First-principles data

formula, symmetry, system, theory, remark, result
an isolated pair of neutral Rb and Ir atoms, -, "lowest electronic state found, positive if the Ir end is positive", scalar-relativistic r²SCAN, -, dipole moment μ at an interatomic distance of 2.4 Å -7.28 D
"H-precovered 4H-SiC(000-1) surface with bilayer steps, bare only where the reaction needs open sites", -, "reaction C2H2(g) → C2H2* (addition to dangling bonds; one C atom bonds to each site) at two neighbouring atoms of a step's edge (bare Si and bare Si), 2.62 nm² slab cell", transition-state theory on ωB97M-V//r²SCAN+rVV10, r2SCAN+rVV10 missed its lab check on barriers; a spin crossing wasn't calculated; a structure isn't fully relaxed; its electronic state is in doubt, "common logarithm of the barrier-crossing frequency per free site, in s⁻¹, from the gas at 1 Torr and 1100 °C 4.2; common logarithm of the barrier-crossing frequency per free site, in s⁻¹, from the gas at 1 Torr and 1350 °C 4.3; common logarithm of the barrier-crossing frequency per free site, in s⁻¹, from the gas at 1 Torr and 1600 °C 4.3; decadic logarithm of the kinetic constant in 1/s for an intermediate crossing the barrier at 1100 °C 12.4; decadic logarithm of the kinetic constant in 1/s for an intermediate crossing the barrier at 1350 °C 12.6; decadic logarithm of the kinetic constant in 1/s for an intermediate crossing the barrier at 1600 °C 12.7"
polar orthorhombic (Pca21) Hf0.5Zr0.5O2 with Ce on 6.25% of the cation sites, -, "(111) film at -2% biaxial strain, one quasi-random Hf15Zr15Ce2O64 cell, uniform polarization reversal with oxygen crossing the cation planes, through Pbcm", r²SCAN+rVV10, this method missed its lab check; real films switch at far lower fields, "Ec (intrinsic, max. path slope, forward) 15.6 MV/cm; intrinsic Ec from the steepest slope of the path (backward) 14.9 MV/cm"
amorphous InGaZnO4, -, "O vacancy (charge +1; the missing O was bonded to 1 In, 1 Ga and 2 Zn; nearest metals Ga at 1.9 Å, Zn at 2.0 Å, In at 2.5 Å, Zn at 2.6 Å and Zn at 3.3 Å)", LAK on r²SCAN geometries, not checked against measurements; a learned potential made the glass; it may ionize in a larger cell; this form is never the stable one in HSE06, "standard deviation σ of the entire In, Ga and H hyperfine pattern in ESR 55.5 mT; rms EPR linewidth ΔB_rms (whole pattern, In, Ga and H hyperfine structure, top-contributing nucleus left out) 29.4 mT; spin delocalization (participation ratio, fraction of the ~170-atom cell) 0.065"
the reaction CH2C(C)CC* → CH2CCC* + C* on Ru(0001), -, -, rev-vdW-DF2, this method missed its lab check, barrier height from the adsorbed reactant to the transition state 1.26 eV
P(CH3)2 adsorbed on Al-terminated theta-CuAl2(001), -, -, rev-vdW-DF2, -, minimum adsorbate–surface P–Al distance 2.41 Å; C–H bond distance in the adsorbate 1.10 Å; C–P bond distance in the adsorbate 1.85 Å
wurtzite-type Al0.75Sc0.25N with zinc substituted on 2.08% and zirconium on 2.08% of the cation sites, -, "fully relaxed, single Al34Sc12ZrZnN48 SQS, single domain", HSE06, not checked against measurements, "piezoelectric modulus e33 2.25 C/m²; piezoelectric modulus e31 -0.69 C/m²; piezoelectric modulus e15 -0.28 C/m²; e31,eff of a substrate-clamped thin film -1.89 C/m²"
"hydroxylated monoclinic HfO2(-111), with 2.3 terminal OH and 2.3 bridging OH per nm²", -, "reaction O-H* + HfCp(NMe2)3 → O-Hf(NMe2)3* + CpH (first ligand exchange), 1.31 nm² cell", HSE06-D3(BJ)//r²SCAN+rVV10, not checked against measurements, "precursor-state adsorption energy before reaction (negative = bound) -1.46 eV; energy of the separated products relative to the separated reactants -2.82 eV; reaction energy ΔE, separated reactants → adsorbed products (before desorption) -3.42 eV; desorption energy of the gas-phase product 0.60 eV"
amorphous In-Zn oxide (In:Zn = 1:5), -, "O atom (bonded to 4 Zn; 3.63 Å from the defect) at interstitial H (charge -1; as H on metal; nearest metals Zn at 1.6 Å, Zn at 1.7 Å, Zn at 2.4 Å, Zn at 2.6 Å and Zn at 3.1 Å)", HSE06 on r²SCAN geometries, such values missed their lab check; a learned potential made the glass; usually not the lowest form at this charge, ¹⁷O quadrupole coupling constant (C_Q) 1.48 MHz
Au_3 on bare Ge(100)-p(2×2) with tilted (buckled) dimers, -, no reaction with the surface, r²SCAN+rVV10, this method missed its lab check; may include a change of the surface itself; an atom lies within the surface; rests on an intact structure that is metastable against reacting with the surface, energy of the heaped or upright form less the flat-lying form 0.71 eV
interstitial O in a non-crystalline In-Ga-Zn mixed oxide (In:Ga:Zn = 10:1:1 by moles of metal), -, "site with a peroxide configuration at q = 0, O–Zn = 2.00 Å and O–In = 2.14 Å on one O, O–In = 2.17 and 2.41 Å on the other", HISS, "a learned potential made the glass; not checked against measurements, and a related check on crystals missed; a single hole may be bound too weakly; one site in one model; a lower form of another sort isn't counted", E_CBM - E(0/-1) 0.75 eV; E_CBM - E(-1/-2) 1.31 eV; E(0/-1) - E_VBM 2.16 eV; E(-1/-2) - E_VBM 1.60 eV
atomic I adsorbed on Si-terminated C54-TiSi2(111), -, -, optB88-vdW//rev-vdW-DF2, the same calculation in rev-vdW-DF2 missed its lab check, "surface binding energy of the adsorbate, Eb (negative if bound) -2.44 eV; E_f (vs. HI(g), H2(g)) -1.36 eV"
TiCl4* on rutile SnO2(110) fluorinated with 4.7 on-top and 4.7 bridging F per nm², -, molecularly adsorbed at 0.78 per nm², RPBE-D3//r²SCAN+rVV10, "not checked against measurements; the gap nearly closes, so it's sensitive to the cell and method; depends on the slab's thickness", "adsorption energy, negative when adsorption is favourable -0.14 eV"
gas-phase dissociative ionization e⁻ + MoCl2(NMe2) → MoCl2⁺ + NMe2 + 2 e⁻, -, -, r²SCAN-D4//ωB97X-D3(BJ), not checked against measurements, thermochemical threshold at 0 K 11.81 eV
α-quartz SiO2, -, "C_{O}-Mg_{Si}, charge 0, spin 1, about C1 symmetry, nucleus: O with 2 Si at 1.62 Å, 2.97 Å from the atom with the most spin", HSE06, the ground state is unsure, "isotropic ¹⁷O HFCC -8.38 MHz; axial component of the ¹⁷O hyperfine tensor, (A∥ − A_iso)/2 -1.01 MHz; nuclear quadrupole coupling constant of ¹⁷O -5.98 MHz; asymmetry parameter η 0.12; net spin within the atom's Voronoi cell 0.015 electrons; spin-up minus spin-down s occupation in the atom's PAW sphere 0.002 electrons"
Tl, P63/mmc, r2SCAN lattice parameters and atomic positions, LAK, -, "ρλ along the a axis at constant λ 13.4 ×10⁻¹⁶ Ω m²; ρλ along the c axis at constant λ 8.89 ×10⁻¹⁶ Ω m²; ρλ product (constant mean free path, from the direction-averaged conductivity) 11.5 ×10⁻¹⁶ Ω m²"